thermal ALD of Ir on Ir(100) from Ir(C2H4)2Cp, then N2H4, doses: 10 Pa for 2 s then 100 Pa for 10 s, with 5 s purges; a mean-field microkinetic model on rev-vdW-DF2 (worse than guessing on published processes) (remark: this model missed its lab check; the model has no sink for the precursor's carbon, so any that stays limits growth; no sign that the precursor is stable; rests on which adsorbates are assumed to crowd each other; the precursor may go on decomposing, so the real window may end far lower; the film may be impure); highest temperature of the ALD window (scanned from 50 to 400 °C): 400 °C
Mo(PhEt)2/purge/H2O/purge sequence for thermal Mo ALD on Mo(321), doses: 10 Pa for 2 s then 100 Pa for 10 s, with 5 s purges, PhEt: ethylbenzene; a mean-field microkinetic model on rev-vdW-DF2 (worse than guessing on published processes) (remark: this model missed its lab check; every site acts as a step edge in the model; the precursor already loosens a ligand as it lands; the model has no sink for the precursor's carbon, so any that stays limits growth; no sign that the precursor is stable; saturation is unsure, as dense layers rebuild the surface; rests on which adsorbates are assumed to crowd each other; the precursor may go on decomposing, so the real window may end far lower; the film may be impure; by-products leave only because the model's crowding weakens their binding); highest temperature of the ALD window (scanned from 50 to 400 °C): 400 °C
thermal atomic layer deposition of Cu on Cu(111) with Cu(P(CH3)3)(C5H5) as precursor and (CH3)2NNH2 as co-reactant, doses: 10 Pa for 2 s then 100 Pa for 10 s, with 5 s purges; a mean-field microkinetic model on optB88-vdW//rev-vdW-DF2 (worse than guessing on published processes) (remark: this model missed its lab check; the precursor already loosens a ligand as it lands; the model has no sink for the precursor's carbon, so any that stays limits growth; no sign that the precursor is stable); highest temperature of the ALD window (scanned from 50 to 400 °C): 400 °C